{"compound": "ZnTlSbF6", "space_group": "No. 143", "method": "r²SCAN shifted to the HSE06 gap", "direct optical absorption onset E_onset at 1 μm⁻¹ [eV]": 5.64, "theoretical energy difference ΔE (absorption onset minus band gap) [eV]": 0.31, "direct optical absorption onset E_onset at 10 μm⁻¹ [eV]": 5.79, "direct-transition absorption coefficient α(589 nm) [per μm]": 0.00, "photovoltaic efficiency limit of a 0.5 μm film from direct optical transitions [%]": 0.0}
{"compound": "LaNbO6Te", "space_group": "No. 2", "method": "r²SCAN shifted to the HSE06 gap", "direct optical absorption onset E_onset at 1 μm⁻¹ [eV]": 4.92, "theoretical energy difference ΔE (absorption onset minus band gap) [eV]": 0.08, "direct optical absorption onset E_onset at 10 μm⁻¹ [eV]": 5.32, "direct-transition absorption coefficient α(589 nm) [per μm]": 0.00, "photovoltaic efficiency limit of a 0.5 μm film from direct optical transitions [%]": 0.0}
{"compound": "Ag2BaS2", "space_group": "No. 141", "method": "r²SCAN+rVV10 shifted to the HSE06 gap", "direct optical absorption onset E_onset at 1 μm⁻¹ [eV]": 3.20, "theoretical energy difference ΔE (absorption onset minus band gap) [eV]": 0.14, "direct optical absorption onset E_onset at 10 μm⁻¹ [eV]": 3.55, "direct-transition absorption coefficient α(589 nm) [per μm]": 0.00, "photovoltaic efficiency limit of a 0.5 μm film from direct optical transitions [%]": 2.7}
{"compound": "VMnCa2O7", "space_group": "No. 8", "method": "r²SCAN+U shifted to the HSE06 gap", "direct optical absorption onset E_onset at 1 μm⁻¹ [eV]": 3.39, "theoretical energy difference ΔE (absorption onset minus band gap) [eV]": 0.05, "direct optical absorption onset E_onset at 10 μm⁻¹ [eV]": 3.88, "direct-transition absorption coefficient α(589 nm) [per μm]": 0.00, "photovoltaic efficiency limit of a 0.5 μm film from direct optical transitions [%]": 1.6}
{"compound": "HfUAcO6", "space_group": "No. 163", "method": "r²SCAN+U shifted to the HSE06 gap", "direct optical absorption onset E_onset at 1 μm⁻¹ [eV]": 4.05, "theoretical energy difference ΔE (absorption onset minus band gap) [eV]": 0.19, "direct optical absorption onset E_onset at 10 μm⁻¹ [eV]": 5.63, "direct-transition absorption coefficient α(589 nm) [per μm]": 0.00, "photovoltaic efficiency limit of a 0.5 μm film from direct optical transitions [%]": 0.0}
{"compound": "PuMgRbBr6", "space_group": "No. 163", "method": "r²SCAN+rVV10 shifted to the HSE06 gap", "direct optical absorption onset E_onset at 1 μm⁻¹ [eV]": 5.38, "theoretical energy difference ΔE (absorption onset minus band gap) [eV]": 1.98, "direct optical absorption onset E_onset at 10 μm⁻¹ [eV]": 5.93, "direct-transition absorption coefficient α(589 nm) [per μm]": 0.00, "photovoltaic efficiency limit of a 0.5 μm film from direct optical transitions [%]": 0.2}
{"compound": "V5Na3O14", "space_group": "No. 157", "method": "r²SCAN shifted to the HSE06 gap", "direct optical absorption onset E_onset at 1 μm⁻¹ [eV]": 3.70, "theoretical energy difference ΔE (absorption onset minus band gap) [eV]": 0.06, "direct optical absorption onset E_onset at 10 μm⁻¹ [eV]": 3.84, "direct-transition absorption coefficient α(589 nm) [per μm]": 0.00, "photovoltaic efficiency limit of a 0.5 μm film from direct optical transitions [%]": 0.5}
{"compound": "PaHgSrCl6", "space_group": "No. 163", "method": "r²SCAN+rVV10 shifted to the HSE06 gap", "direct optical absorption onset E_onset at 1 μm⁻¹ [eV]": 3.98, "theoretical energy difference ΔE (absorption onset minus band gap) [eV]": 1.00, "direct optical absorption onset E_onset at 10 μm⁻¹ [eV]": 4.68, "direct-transition absorption coefficient α(589 nm) [per μm]": 0.00, "photovoltaic efficiency limit of a 0.5 μm film from direct optical transitions [%]": 0.3}
{"compound": "C10H11Cl4GaN2", "space_group": "No. 36", "method": "r²SCAN+rVV10 shifted to the HSE06 gap", "direct optical absorption onset E_onset at 1 μm⁻¹ [eV]": 4.69, "theoretical energy difference ΔE (absorption onset minus band gap) [eV]": 0.07, "direct optical absorption onset E_onset at 10 μm⁻¹ [eV]": 4.79, "direct-transition absorption coefficient α(589 nm) [per μm]": 0.00, "photovoltaic efficiency limit of a 0.5 μm film from direct optical transitions [%]": 0.0}
{"compound": "CrRb2BrCl3", "space_group": "No. 41", "method": "r²SCAN+U+rVV10 shifted to the HSE06 gap", "direct optical absorption onset E_onset at 1 μm⁻¹ [eV]": 2.92, "theoretical energy difference ΔE (absorption onset minus band gap) [eV]": 0.04, "direct optical absorption onset E_onset at 10 μm⁻¹ [eV]": 2.93, "direct-transition absorption coefficient α(589 nm) [per μm]": 0.00, "photovoltaic efficiency limit of a 0.5 μm film from direct optical transitions [%]": 5.5}
{"compound": "YbSiN2", "space_group": "No. 14", "method": "r²SCAN shifted to the HSE06 gap", "direct optical absorption onset E_onset at 1 μm⁻¹ [eV]": 2.92, "theoretical energy difference ΔE (absorption onset minus band gap) [eV]": 0.16, "direct optical absorption onset E_onset at 10 μm⁻¹ [eV]": 3.06, "direct-transition absorption coefficient α(589 nm) [per μm]": 0.00, "photovoltaic efficiency limit of a 0.5 μm film from direct optical transitions [%]": 5.4}
{"compound": "V2Bi4O11", "space_group": "No. 14", "method": "r²SCAN shifted to the HSE06 gap", "direct optical absorption onset E_onset at 1 μm⁻¹ [eV]": 3.62, "theoretical energy difference ΔE (absorption onset minus band gap) [eV]": 0.07, "direct optical absorption onset E_onset at 10 μm⁻¹ [eV]": 3.77, "direct-transition absorption coefficient α(589 nm) [per μm]": 0.00, "photovoltaic efficiency limit of a 0.5 μm film from direct optical transitions [%]": 0.8}
{"compound": "InVO2(SeO3)2", "space_group": "Pm", "method": "r²SCAN shifted to the HSE06 gap", "direct optical absorption onset E_onset at 1 μm⁻¹ [eV]": 3.21, "theoretical energy difference ΔE (absorption onset minus band gap) [eV]": 0.02, "direct optical absorption onset E_onset at 10 μm⁻¹ [eV]": 3.45, "direct-transition absorption coefficient α(589 nm) [per μm]": 0.00, "photovoltaic efficiency limit of a 0.5 μm film from direct optical transitions [%]": 2.7}
{"compound": "C6H16Cl6N4O4Re", "space_group": "P-1", "method": "r²SCAN+rVV10 shifted to the HSE06 gap", "direct optical absorption onset E_onset at 1 μm⁻¹ [eV]": 3.50, "theoretical energy difference ΔE (absorption onset minus band gap) [eV]": 0.39, "direct optical absorption onset E_onset at 10 μm⁻¹ [eV]": 4.18, "direct-transition absorption coefficient α(589 nm) [per μm]": 0.00, "photovoltaic efficiency limit of a 0.5 μm film from direct optical transitions [%]": 0.8}
{"compound": "ZnBeSe2", "space_group": "Pmn21", "method": "r²SCAN shifted to the HSE06 gap", "direct optical absorption onset E_onset at 1 μm⁻¹ [eV]": 3.57, "theoretical energy difference ΔE (absorption onset minus band gap) [eV]": 0.20, "direct optical absorption onset E_onset at 10 μm⁻¹ [eV]": 4.36, "direct-transition absorption coefficient α(589 nm) [per μm]": 0.00, "photovoltaic efficiency limit of a 0.5 μm film from direct optical transitions [%]": 1.1}
{"compound": "VCN2F", "space_group": "No. 63", "method": "r²SCAN+rVV10 shifted to the HSE06 gap", "direct optical absorption onset E_onset at 1 μm⁻¹ [eV]": 2.95, "theoretical energy difference ΔE (absorption onset minus band gap) [eV]": 0.19, "direct optical absorption onset E_onset at 10 μm⁻¹ [eV]": 3.06, "direct-transition absorption coefficient α(589 nm) [per μm]": 0.00, "photovoltaic efficiency limit of a 0.5 μm film from direct optical transitions [%]": 4.9}
{"compound": "NaV2O6H", "space_group": "C2/c", "method": "r²SCAN shifted to the HSE06 gap", "direct optical absorption onset E_onset at 1 μm⁻¹ [eV]": 4.69, "theoretical energy difference ΔE (absorption onset minus band gap) [eV]": 0.10, "direct optical absorption onset E_onset at 10 μm⁻¹ [eV]": 4.76, "direct-transition absorption coefficient α(589 nm) [per μm]": 0.00, "photovoltaic efficiency limit of a 0.5 μm film from direct optical transitions [%]": 0.0}
{"compound": "C12H9BrN2", "space_group": "No. 2", "method": "r²SCAN+rVV10 shifted to the HSE06 gap", "direct optical absorption onset E_onset at 1 μm⁻¹ [eV]": 3.02, "theoretical energy difference ΔE (absorption onset minus band gap) [eV]": 0.07, "direct optical absorption onset E_onset at 10 μm⁻¹ [eV]": 3.11, "direct-transition absorption coefficient α(589 nm) [per μm]": 0.00, "photovoltaic efficiency limit of a 0.5 μm film from direct optical transitions [%]": 4.4}
{"compound": "V2Ca2SrO8", "space_group": "No. 148", "method": "r²SCAN shifted to the HSE06 gap", "direct optical absorption onset E_onset at 1 μm⁻¹ [eV]": 5.39, "theoretical energy difference ΔE (absorption onset minus band gap) [eV]": 0.07, "direct optical absorption onset E_onset at 10 μm⁻¹ [eV]": 5.45, "direct-transition absorption coefficient α(589 nm) [per μm]": 0.00, "photovoltaic efficiency limit of a 0.5 μm film from direct optical transitions [%]": 0.0}
{"compound": "C4H4N6S4Zn", "space_group": "No. 19", "method": "r²SCAN+rVV10 shifted to the HSE06 gap", "direct optical absorption onset E_onset at 1 μm⁻¹ [eV]": 4.18, "theoretical energy difference ΔE (absorption onset minus band gap) [eV]": 0.04, "direct optical absorption onset E_onset at 10 μm⁻¹ [eV]": 4.43, "direct-transition absorption coefficient α(589 nm) [per μm]": 0.00, "photovoltaic efficiency limit of a 0.5 μm film from direct optical transitions [%]": 0.0}
{"compound": "CrCaF5", "space_group": "No. 14", "method": "r²SCAN+U shifted to the HSE06 gap", "direct optical absorption onset E_onset at 1 μm⁻¹ [eV]": 5.10, "theoretical energy difference ΔE (absorption onset minus band gap) [eV]": 0.34, "direct optical absorption onset E_onset at 10 μm⁻¹ [eV]": 8.57, "direct-transition absorption coefficient α(589 nm) [per μm]": 0.00, "photovoltaic efficiency limit of a 0.5 μm film from direct optical transitions [%]": 0.0}
{"compound": "C5H5Br3GaN", "space_group": "No. 14", "method": "r²SCAN+rVV10 shifted to the HSE06 gap", "direct optical absorption onset E_onset at 1 μm⁻¹ [eV]": 4.86, "theoretical energy difference ΔE (absorption onset minus band gap) [eV]": 0.03, "direct optical absorption onset E_onset at 10 μm⁻¹ [eV]": 5.20, "direct-transition absorption coefficient α(589 nm) [per μm]": 0.00, "photovoltaic efficiency limit of a 0.5 μm film from direct optical transitions [%]": 0.0}
{"compound": "C12H23NO6", "space_group": "No. 1", "method": "r²SCAN+rVV10 shifted to the HSE06 gap", "direct optical absorption onset E_onset at 1 μm⁻¹ [eV]": 6.26, "theoretical energy difference ΔE (absorption onset minus band gap) [eV]": 0.05, "direct optical absorption onset E_onset at 10 μm⁻¹ [eV]": 7.09, "direct-transition absorption coefficient α(589 nm) [per μm]": 0.00, "photovoltaic efficiency limit of a 0.5 μm film from direct optical transitions [%]": 0.0}
{"compound": "Co3Tl2F8", "space_group": "No. 12", "method": "r²SCAN+U+rVV10 shifted to the HSE06 gap", "direct optical absorption onset E_onset at 1 μm⁻¹ [eV]": 4.39, "theoretical energy difference ΔE (absorption onset minus band gap) [eV]": 0.19, "direct optical absorption onset E_onset at 10 μm⁻¹ [eV]": 5.26, "direct-transition absorption coefficient α(589 nm) [per μm]": 0.00, "photovoltaic efficiency limit of a 0.5 μm film from direct optical transitions [%]": 0.0}
{"compound": "MnMgTe2", "space_group": "No. 160", "method": "r²SCAN+rVV10 shifted to the HSE06 gap", "direct optical absorption onset E_onset at 1 μm⁻¹ [eV]": 3.36, "theoretical energy difference ΔE (absorption onset minus band gap) [eV]": 0.34, "direct optical absorption onset E_onset at 10 μm⁻¹ [eV]": 3.60, "direct-transition absorption coefficient α(589 nm) [per μm]": 0.00, "photovoltaic efficiency limit of a 0.5 μm film from direct optical transitions [%]": 1.8}
{"compound": "Sr3Ge2B6O16", "space_group": "No. 2", "method": "r²SCAN shifted to the HSE06 gap", "direct optical absorption onset E_onset at 1 μm⁻¹ [eV]": 7.17, "theoretical energy difference ΔE (absorption onset minus band gap) [eV]": 0.56, "direct optical absorption onset E_onset at 10 μm⁻¹ [eV]": 7.75, "direct-transition absorption coefficient α(589 nm) [per μm]": 0.00, "photovoltaic efficiency limit of a 0.5 μm film from direct optical transitions [%]": 0.0}
{"compound": "LiGeBr3", "space_group": "R3c", "method": "r²SCAN+rVV10 shifted to the HSE06 gap", "direct optical absorption onset E_onset at 1 μm⁻¹ [eV]": 3.56, "theoretical energy difference ΔE (absorption onset minus band gap) [eV]": 0.06, "direct optical absorption onset E_onset at 10 μm⁻¹ [eV]": 3.99, "direct-transition absorption coefficient α(589 nm) [per μm]": 0.00, "photovoltaic efficiency limit of a 0.5 μm film from direct optical transitions [%]": 1.0}
{"compound": "Pd3Rb6Br4Cl8", "space_group": "No. 38", "method": "r²SCAN+rVV10 shifted to the HSE06 gap", "direct optical absorption onset E_onset at 1 μm⁻¹ [eV]": 3.86, "theoretical energy difference ΔE (absorption onset minus band gap) [eV]": 1.10, "direct optical absorption onset E_onset at 10 μm⁻¹ [eV]": 4.23, "direct-transition absorption coefficient α(589 nm) [per μm]": 0.00, "photovoltaic efficiency limit of a 0.5 μm film from direct optical transitions [%]": 0.7}
{"compound": "NiCaO3", "space_group": "No. 186", "method": "r²SCAN+U shifted to the HSE06 gap", "direct optical absorption onset E_onset at 1 μm⁻¹ [eV]": 3.47, "theoretical energy difference ΔE (absorption onset minus band gap) [eV]": 0.53, "direct optical absorption onset E_onset at 10 μm⁻¹ [eV]": 3.67, "direct-transition absorption coefficient α(589 nm) [per μm]": 0.00, "photovoltaic efficiency limit of a 0.5 μm film from direct optical transitions [%]": 1.4}
{"compound": "RbPbClF2", "space_group": "Cmcm", "method": "r²SCAN shifted to the HSE06 gap + spin-orbit coupling", "direct optical absorption onset E_onset at 1 μm⁻¹ [eV]": 5.11, "theoretical energy difference ΔE (absorption onset minus band gap) [eV]": 0.07, "direct optical absorption onset E_onset at 10 μm⁻¹ [eV]": 5.30, "direct-transition absorption coefficient α(589 nm) [per μm]": 0.00, "photovoltaic efficiency limit of a 0.5 μm film from direct optical transitions [%]": 0.0}
{"compound": "jarosite (KFe3S2O14H6)", "method": "r²SCAN+U shifted to the HSE06 gap", "direct optical absorption onset E_onset at 1 μm⁻¹ [eV]": 3.54, "theoretical energy difference ΔE (absorption onset minus band gap) [eV]": 0.28, "direct optical absorption onset E_onset at 10 μm⁻¹ [eV]": 4.08, "direct-transition absorption coefficient α(589 nm) [per μm]": 0.00, "photovoltaic efficiency limit of a 0.5 μm film from direct optical transitions [%]": 0.9}
{"compound": "ErTb3Li4S8", "space_group": "No. 166", "method": "r²SCAN shifted to the HSE06 gap", "remark": "4f levels left out", "direct optical absorption onset E_onset at 1 μm⁻¹ [eV]": 3.79, "theoretical energy difference ΔE (absorption onset minus band gap) [eV]": 0.98, "direct optical absorption onset E_onset at 10 μm⁻¹ [eV]": 3.86, "direct-transition absorption coefficient α(589 nm) [per μm]": 0.00, "photovoltaic efficiency limit of a 0.5 μm film from direct optical transitions [%]": 0.3}